Calculated properties

Crystal & System & Theory & Remark & Electron kinetic energy at the ionisation cross-section peak (E$_{peak}$) [eV] \\
\hline
gaseous SnBr3I & name: tribromoiodotin & binary-encounter-Bethe (BEB) theory on G0W0 levels//ωB97X-D3(BJ) & not checked against measurements & 58 \\
gaseous AlMe2(iBu) & name: isobutyldimethylaluminium & binary-encounter-Bethe (BEB) theory on G0W0 levels//ωB97X-D3(BJ) & not checked against measurements & 68 \\
gaseous AsH2(NHtBu) & name: (tert-butylamino)arsine & binary-encounter-Bethe (BEB) theory on G0W0 levels//ωB97X-D3(BJ) & not checked against measurements & 70 \\
gaseous GeO(OH)2 & name: dihydroxooxogermanium & binary-encounter-Bethe (BEB) theory on G0W0 levels//ωB97X-D3(BJ) & not checked against measurements & 88 \\